Simulation summary

*CCHCH(O)CHCC + *O → *CCHCH(O)CCC + *OH on Ru(10-11) was studied in rev-vdW-DF2 (remark: not checked against measurements), where its reaction energy at infinite separation of the adsorbed species equals 0.94 eV.
the protolytic ligand substitution of RhCl(CO)2(g) with (CH3)2NNH2(g) that produces Rh(CH3N(CH3)NH)(CO)2(g) and releases HCl(g) was studied in transition-state theory with Eckart tunneling on PW6B95-D3(BJ)//ωB97X-D3(BJ) (remark: the same calculation in ωB97M-V missed its lab check on rates; overstated, as the saddle lies below the reactants; the pair may be trapped as a complex), where its log10 of the bimolecular rate constant in cm³/(molecule·s) at 100 °C (high-pressure limit) equals -10.8, its log10 of the bimolecular rate constant in cm³/(molecule·s) at 200 °C (high-pressure limit) equals -11.9, its log10 of the bimolecular rate constant in cm³/(molecule·s) at 300 °C (high-pressure limit) equals -12.7 and its log10 of the bimolecular rate constant in cm³/(molecule·s) at 400 °C (high-pressure limit) equals -13.2.
gaseous GeH(OH)3 (name: trihydroxygermane) was studied in binary-encounter-Bethe (BEB) theory on Hartree-Fock orbitals with an ωB97M-V threshold (remark: not checked against measurements), where its electron-impact ionization rate constant (Maxwellian EEDF, T_e = 2 eV) equals 6.2e-17 m³/s, its electron-impact ionization rate constant (Maxwellian EEDF, T_e = 3 eV) equals 7.4e-16 m³/s, its electron-impact ionization rate constant (Maxwellian EEDF, T_e = 5 eV) equals 6.6e-15 m³/s and its electron-impact ionization rate constant (Maxwellian EEDF, T_e = 10 eV) equals 4.3e-14 m³/s.
LiRhGa2 (Fm-3m) (r2SCAN structure) was studied in r2SCAN + spin-orbit coupling, where its ρλ at constant λ equals 8.26 ×10⁻¹⁶ Ω m².
an adlayer of SiH3 on Si-terminated Mo5Si3(110) (1.01 nm² cell) was studied in optB88-vdW//rev-vdW-DF2 (remark: not checked against measurements; at best metastable in rev-vdW-DF2; a forced packing, past saturation), where its mean formation energy per adsorbate at 9.9 per nm², against SiH4(g) and H2(g) equals 0.06 eV.
the unimolecular decomposition of the free TaH2F2 cation to F + TaH2F⁺ was studied in ωB97M-V//ωB97X-D3(BJ) (remark: not checked against measurements), where its dissociation energy at 0 K equals 6.48 eV.
Within rev-vdW-DF2, HfHNCl on the Hf/N-terminated (100) surface of HfN (remark: this method missed its lab check) is found to have a formation energy referenced to solid Hf and gas-phase HCl, NH3 and H2 of -3.53 eV.
Within CCSD(T)//PBE0-D3(BJ), the gas-phase reaction [Cu(OAc)]2 → 2 Cu(OAc) (remark: not checked against measurements) is found to have a dissociation enthalpy (T = 298 K) of 383.8 kJ/mol.
Within r²SCAN, a molecule of O2 occupying an interstice in an amorphous oxide of In and Zn in the atomic ratio 1:5 (charge -2, as a peroxide ion, with O bonded to Zn at 1.93 Å, Zn at 2.22 Å, Zn at 2.23 Å, and O bonded to In at 2.14 Å, In at 2.32 Å) (remark: a learned potential made the glass) is found to have a d_O–O of 1.477 Å, a highest harmonic wavenumber of the defect with the host atoms frozen of 877 cm⁻¹ and a Bader charge averaged over those O atoms of -0.69 e.
Within HSE06 on r2SCAN geometries, the nearest metal to an H on metal at interstitial H (charge -1) in a-InGaZnO4 model prepared by cooling at 270 K/ps (remark: such values missed their lab check, which had only other elements; a learned potential made the glass; some sites include a lasting rearrangement of the glass; most sites probably have a lower form) is found to have a 6-site mean of the magnitude of C_Q = eQV_zz/h for In-115 where the atom in question is In of 333 MHz, a minimum magnitude of the ¹¹⁵In quadrupolar coupling constant C_Q over 6 In sites of 168 MHz, a largest absolute ¹¹⁵In quadrupole coupling constant C_Q among 6 sites where the atom is In of 507 MHz and a standard deviation (1σ) of the magnitude of the ¹¹⁵In quadrupolar coupling constant C_Q over 6 In sites of 116 MHz.
Within harmonic transition-state theory on rev-vdW-DF2, *Si2H6 + *Cl → *SiH3SiH2 + *HCl on Cu(111) (remark: this method missed its lab check on barriers; an adsorbate has partly split) is found to have a log10 k_fwd (s⁻¹ per site, unit coverages) at 200 °C of 2.5, a log10 k_fwd (s⁻¹ per site, unit coverages) at 300 °C of 4.3 and a log10 k_fwd (s⁻¹ per site, unit coverages) at 400 °C of 5.6.
Within r²SCAN, an O atom (bonded to 2 Ga and 1 Zn; 2.55 Å from the defect) at an O vacancy holding one H (charge +1; as H on metal; the missing O was bonded to 2 In and 1 Ga; nearest metals Ga at 1.7 Å, In at 2.2 Å, In at 2.3 Å, Zn at 2.7 Å and Zn at 3.5 Å) in amorphous phase of In-Ga-Zn-O with 4:2:3 cation stoichiometry (remark: such values missed their lab check; a learned potential made the glass) is found to have an electric quadrupole coupling constant C_Q of the O-17 nucleus of 3.61 MHz and an electric field gradient asymmetry parameter of 0.39.
a pair of neutral Mo and Os atoms in vacuum (state: lowest found, ratio: interaction energy / unscreened nuclear repulsion energy) was studied in scalar-relativistic r2SCAN (remark: not checked against measurements), where its screening function at an interatomic distance of 0.8 Å equals 0.0113, its screening function at an interatomic distance of 0.9 Å equals 0.00745 and its screening function at an interatomic distance of 1 Å equals 0.00492.
HfO2 (Pca2₁) doped with Ti at 12.5% of the cation sublattice ((001) thin film under 0% epitaxial strain, equal biaxial, one Hf28Ti4O64 SQS supercell, single-domain, Cartesian 1 along the longest lattice vector of the polar cell, 3 along +P with fluorite as the zero of polarization) was studied in DFT-LDA (remark: not checked against measurements), where its second-order elastic constant C11 equals 400 GPa, its second-order elastic constant C22 equals 412 GPa, its second-order elastic constant C33 equals 396 GPa, its second-order elastic constant C23 equals 134 GPa, its second-order elastic constant C13 equals 118 GPa and its second-order elastic constant C12 equals 157 GPa.
Within rev-vdW-DF2, the decomposition of chemisorbed or physisorbed CH3NH2 to surface-bound CH3NH and H on Co/Si-terminated CoSi2(110) (remark: this method missed its lab check) is found to have an activation energy from the adsorbed reactant of 0.91 eV and an apparent activation barrier, referenced to the gas-phase reactant of -0.30 eV.
PF3* → PF2* + F* on Mo(110) was studied in RPBE//rev-vdW-DF2, where its activation energy from the adsorbed reactant equals 0.32 eV and its apparent activation barrier, referenced to the gas-phase reactant equals -0.60 eV.